Computed values

When trigonal Cd3Mn3S2Se4 [#164] is calculated with PBEsol (remark: not the ground state), the ΔHf is -0.39 eV atom⁻¹.